DFT results

Within DFT (r2SCAN), CGeSn8 (R3m) is found to have a lowest Γ-point phonon frequency excluding acoustic modes (imaginary reported as negative) of 27.78 cm-1.